Task: estimate the r2SCAN+rVV10 result for an O atom (in C5HF6O2; bonded to C, and to Ti of the surface; one of 2 alike) of reacted hexafluoroacetylacetone (enol) (split into C5HF6O2 (on Ti) and H (on O)) on bare TiO2 anatase (101) surface (coverage 0.86 per nm²) (remark: other products may be lower).
Answer: internuclear distance of the oxygen-carbon bond 1.26 Å, oxygen–titanium bond distance to the surface 2.06 Å and vertical offset Δz from the highest non-H atom of the pre-adsorption surface 1.2 Å

Q: What does r2SCAN+rVV10 give for the reaction Si-O + H2 → Si-H + H-O of one molecule with one Si-O bond in phosphorus-doped oxide (PSG) with 1 P per 8 Si (Si32P4O74 cell) (at one 1.62 Å bond picked as typical, with the attacked Si bonded to 4 O, and the leaving O to 2 Si at an angle of 148° to the bond) (remark: barely checked against measurements; the glass is a bond-switching model; probably about 0.2 eV too low, to judge by coupled cluster on molecules)?
A: The barrier height ΔE‡ relative to the infinitely separated molecule and glass is 2.75 eV and the energy barrier relative to the most stable pre-reaction complex at the bond is 2.67 eV.

Task: estimate the PBEsol on rescaled r2SCAN geometries result for brittle cleavage on a (111) plane containing an interstitial hydrogen layer in copper [Fm-3m, cubic] (9.04 H per nm² or 1 per 2 primitive cells of the plane, neutral cell, cut between atomic planes 2.06 Å apart) (remark: not checked against measurements).
Answer: ideal work of separation to form two relaxed surfaces 2.32 J m-2

Task: estimate the DFT-PBEsol result for HfO2:Al,F (antipolar Pbca, Al = 6.25% of cations, F = 3.12% of anions) (stress-free, one quasi-random Hf30Al2O62F2 cell) (remark: not checked against measurements).
Answer: energy relative to the polar orthorhombic Pca2_1 phase -1.3 meV per formula unit

Task: estimate the r2SCAN-D4//PBE0-D3(BJ) result for the gas-phase reaction SeH(NH2) → Se + NH3 (remark: not checked against measurements).
Answer: reaction enthalpy ΔH_r at T = 298 K 108.9 kJ mol⁻¹

Q: What does r2SCAN+rVV10 give for the band of the O-H stretch of hydrogen-bonded OH bonded to two Hf (4 modes per cell) on aminated monoclinic HfO2(001), with 3.8 bridging NH2 and 3.8 bridging OH per nm² (1.1 nm² cell) (remark: such values missed their lab check in r2SCAN+rVV10; rough for a hydrogen-bonded group)?
A: The anharmonic frequency (Morse estimate) is 2740 cm-1.

Q: What does PBEsol at r2SCAN's lattice give for substitutional F on the C site paired with a Si-on-C antisite in 4H-silicon carbide [P63mc, hexagonal] (4H polytype, charge +3, C1 symmetry) (remark: the structure may be metastable in r2SCAN)?
A: The defect bond length d_F-Si (shortest) is 1.825 Å.

Task: estimate the B2GP-PLYP-D3(BJ)//ωB97X-D3(BJ) result for the gas-phase dissociative ionization e⁻ + Ru(acac)(CO) → Ru(acac)⁺ + CO + 2 e⁻ (acac: acetylacetonato) (remark: not checked against measurements).
Answer: 0 K thermochemical threshold energy 9.18 eV

Task: estimate the DD-r2SCAN result for substitutional Re on the Si site in β-silicon nitride (net spin 0 μB at charge -1 and 1 μB at charge -2, in a metastable form at charge -1) (remark: one charge is never the lowest (negative U); such barriers missed their lab check, and real ones can be far lower).
Answer: E_b,p (classical, CC diagram, q = -2 before capture) 1.46 eV and Marcus barrier for hole capture in charge state -2 1.25 eV

Task: estimate the hybrid DFT (HSE06) result for a Si dangling bond (backed by three Si, a centre of the Pb family) near the interface of Si(110) with a SiO2 interlayer beneath HfO2 (0.9 Å into the Si from interface 1, the upper (110) face of Si against SiO2, Fermi level at the VBM of Si, against H2 molecules) (remark: one site in one model; not checked against measurements).
Answer: formation energy relative to the H-passivated site (q = +1) 0.41 eV, formation energy relative to the H-passivated site (q = 0) 0.73 eV and formation energy relative to the H-passivated site (q = -1) 1.99 eV

Q: What does LAK on r2SCAN geometries give for a 3C-SiC crystal (F-43m) with 1.8×10²¹ germanium atoms per cubic centimeter incorporated on 3.7% of its silicon sites (periodic array of neutral dopants, at the undoped r2SCAN lattice, no spin-orbit coupling) (remark: not checked against measurements)?
A: The ΔE_V on doping (host-core aligned) is 0.019 eV, the Bloch character retained by the valence band edge is 98 %, the VBM weight on Ge is 1.9 %, the CBM shift upon doping, with host-core alignment is 0.024 eV, the retained spectral weight at the conduction band minimum (CBM) is 99 % and the fraction of the conduction band edge state on germanium is 2.9 %.

Q: What does optB88-vdW//rev-vdW-DF2 give for the splitting of an adsorbed N2H4 molecule into 2 NH2 adspecies on Ru(10-15) (remark: the same calculation in rev-vdW-DF2 missed its lab check)?
A: The activation energy (E_a) relative to the adsorbed reactant state is 0.26 eV and the E_TS relative to the gas-phase reactant is -1.74 eV.

Task: estimate the DFT (r2SCAN) result for the fcc-Cu(111)/bcc-W(110)/fcc-Cu(111) double interface enclosing 4 atomic planes of W (listed from the bottom up, matched at 9:7:9 surface cells, strained by up to 1.7%, each crystal's close-packed rows turned from the last one's by 7° then 7°, the two leads twinned) (remark: an idealized interface).
Answer: layer spacing where the tungsten meets the upper copper 2.24 Å and shortest tungsten–copper distance between the tungsten and the copper on top of it 2.61 Å

Task: estimate the CCSD(T)//ωB97X-D3(BJ) result for the O-loss channel forming ReO2F⁻ in DEA to gaseous ReO3F (remark: not checked against measurements; a large triples correction).
Answer: 0 K thermochemical threshold energy 3.74 eV

Q: What does r2SCAN-D4//ωB97X-D3(BJ) give for gaseous Rh(OH) (name: hydroxorhodium) (remark: not checked against measurements; a ground state's spin is unsure; not a one-electron transition, so may not be a spectrum's first strong band)?
A: The VDE of the anion is 1.20 eV.

Q: What does DFT (r2SCAN) give for 1/3[-12-10](10-10) slip in indium nitride [P63mc, hexagonal] (between atomic planes 2.04 Å apart, under 2% compressive biaxial strain in the plane)?
A: The slip vector magnitude is 3.477 Å.

Task: estimate the DFT (r2SCAN) result for an O atom (bonded to 2 In and 1 Ga at 1.85 to 2.24 Å) in amorphous InGaO_x (In/Ga = 1/5) (defect-free, quenched sample 2) (remark: such values missed their lab check; a learned potential made the glass).
Answer: ¹⁷O QCC (C_Q) 4.75 MHz and quadrupole asymmetry parameter η 0.43

Q: What does harmonic transition-state theory on optB88-vdW//rev-vdW-DF2 give for Ti(HF)(NH)F* formation from Ti(NH2)F2* on N/Ti-terminated TiN(100) (remark: the same calculation in rev-vdW-DF2 missed its lab check on barriers; only an estimate, as no saddle converged)?
A: The log10 of the rate constant of the forward reaction in s⁻¹ at 200 °C is -9.8, the log10 of the rate constant of the forward reaction in s⁻¹ at 300 °C is -5.6, the log10 of the rate constant of the forward reaction in s⁻¹ at 400 °C is -2.6 and the base-10 logarithm of the reverse reaction rate constant in s⁻¹ at 300 °C is 12.6.

Q: What does LAK on r2SCAN geometries give for an In atom (bonded to 6 O at 2.12 to 2.32 Å) in amorphous 5:1:6 indium-gallium-zinc oxide (defect-free, quenched sample 3) (remark: such values missed their lab check, which had only other elements; a learned potential made the glass)?
A: The ¹¹⁵In nuclear quadrupole coupling constant (C_Q) is 182 MHz.

Task: estimate the hybrid DFT (HSE06) result for a Na interstitial in arsenic triselenide [C2/m, monoclinic] (remark: a lower state may be missing; this method missed its lab check).
Answer: maximum stable charge state, q_max 1 e and minimum stable charge state 0.00 e

Task: estimate the RPBE on r2SCAN geometries result for vacancy-assisted Cu migration in tantalum disilicide [P6222, hexagonal] (on Ta's site, paired with a vacancy of Ta, rich limits set by the pure elements or spontaneous vacancies, ignoring other compounds) (remark: the same calculation in r2SCAN missed its lab check; an upper bound; diffusion in real samples may be far faster).
Answer: activation energy of diffusion with equilibrium vacancies, Ta-rich 7.98 eV and activation energy of diffusion with equilibrium vacancies, Si-rich 6.64 eV

Task: estimate the rev-vdW-DF2//r2SCAN+rVV10 result for SiH2Cl2 adsorbed on bare GaAs(110) (coverage 0.74 per nm², reacted: split into SiH2Cl (on As) and Cl (on Ga), 1 Si-Cl bond opened) (remark: the same calculation in r2SCAN+rVV10 missed its lab check; other products may be lower).
Answer: E_ads for reactive adsorption from the gas phase (negative if exothermic) -0.95 eV

Q: What does transition-state theory on RPBE//r2SCAN+rVV10 give for the reaction In(CH3)3(g) + H* → In(CH3)2* + CH4(g) (exchange with a surface group; the molecule's C atom bonds to the surface group's H atom, and the rest of the molecule stays on the surface) at a surface N atom on GaN(000-1) with adsorbed H (H on three top atoms in four, 1.05 nm² cell) (remark: not checked against measurements)?
A: The log rate (base 10, s⁻¹ per free site) with the gas at 1 Torr as the initial state, at 700 °C is -3.8, the log rate (base 10, s⁻¹ per free site) with the gas at 1 Torr as the initial state, at 900 °C is -3.1, the log rate (base 10, s⁻¹ per free site) with the gas at 1 Torr as the initial state, at 1100 °C is -2.5, the base-10 logarithm of the rate constant (s⁻¹) at 700 °C, with the adsorbed state as the initial state is 8.0, the base-10 logarithm of the rate constant (s⁻¹) at 900 °C, with the adsorbed state as the initial state is 9.1 and the base-10 logarithm of the rate constant (s⁻¹) at 1100 °C, with the adsorbed state as the initial state is 9.8.

Q: What does harmonic transition-state theory on r2SCAN+rVV10//rev-vdW-DF2 give for the reaction cyclo[CCCHCHCHCH]* → CCHCHCHCHC* on Ru/Si-terminated CsCl-type RuSi(110) (remark: the same calculation in rev-vdW-DF2 missed its lab check on barriers)?
A: The log10 of the rate constant of the forward reaction in s⁻¹ at 200 °C is 1.5, the log10 of the rate constant of the forward reaction in s⁻¹ at 300 °C is 3.5, the log10 of the rate constant of the forward reaction in s⁻¹ at 400 °C is 4.9 and the base-10 logarithm of the reverse reaction rate constant in s⁻¹ at 300 °C is 8.2.